Calculated properties

optB88-vdW predicts that a (0001)-oriented film of copper (about 14 Å thick, with Ag for the outermost Cu) has a DOS near E_F (about ±0.2 eV) of 0.283 states/eV per atom.
PBE0@PBE gives the (110) face of HP3-silicon(IV) sulfide (9.5 Å film) an IP of 7.86 eV.
rev-vdW-DF2 predicts that Sn2SiGe3 [P3m1, trigonal] has a DOS near E_F (about ±0.4 eV) of 0.078 states/eV per atom.
GGA-PBEsol predicts that the (010) surface of Ta2CSe [Imm2] (4.8 Å film) has a work function Φ of 4.57 eV.
r²SCAN gives ordered Ga0.5Al0.5P [P-4m2, tetragonal] a V/N of 20.6 Å³ per atom.
SCC-DFTB (tight binding) gives the (001) face of 3C-metallic silver (4.1 Å film) a specific surface energy of 1.22 J m-2. Experimentally, Ag (Fm-3m) has a mean surface energy of 1.13 J/m² (solid-vapor interface).
r²SCAN predicts that Zn2Hg2S3Se [Pmm2] has a G_VRH of 21.83 GPa, a Young's modulus E in the Hill approximation of 58.88 GPa, a highest Γ-point phonon frequency of the simulation cell of 299.8 cm^-1, a VRH Poisson's ratio of 0.348, a longitudinal sound velocity v_l (polycrystalline) of 3.870 km/s and a S-wave velocity of the polycrystalline material of 1.866 km/s.
HSE06@PBE predicts that the (110) face of zinc blende gallium monophosphide [F-43m, cubic] (15.4 Å film) has an electron affinity (EA) of 4.00 eV. Measurements on it find an electron affinity of 3.45 eV (single crystal, (110) face, cleaved surface, approximate preliminary value, photoemission).
PET-OMat-S (machine-learned potential) predicts that Ga2PN [P-4m2, tetragonal] has a V/N of 16.0 Å³ per atom.
MACE-MPA-0 (machine-learned potential) predicts that ordered Sc0.75Al0.25N [Pmmm, orthorhombic] has a G_VRH of 148.0 GPa and a Young's modulus E in the Hill approximation of 360.9 GPa.
PBE+D3(BJ) predicts that a mercury dopant on a gallium site (next to 1 Ga and 3 Se) in ordered GaSe0.5S0.5 [P-6m2, hexagonal] (1 in 16) has a ΔE_sub of 1.75 eV.
GGA-PBEsol predicts that a selenium dopant on a bromine site in B2 caesium bromide (1 in 16) has a lattice constant a of 4.249 angstrom, an average distance from the dopant site to its 8 nearest neighbors of 3.690 angstrom and a lattice volume change on a per-atom basis of 0.127 %.
LAK gives Ga2LaYO6 [R32, rhombohedral] an electron effective mass m* of 0.53 mₑ.
GGA-PBEsol gives a 2D sheet of Ga3Te2Se an electron affinity (EA) of 3.59 eV.
HSE gives a 2D sheet of ordered WS1.5Se0.5 [Pmn21, orthorhombic] (1 layer) a calculated bandgap energy of 2.38 eV.
GGA-PBE gives the (110) face of PtCuAl4 [Cmme, orthorhombic] (8.9 Å film) a DOS near E_F (about ±0.2 eV) of 0.396 states/eV per atom.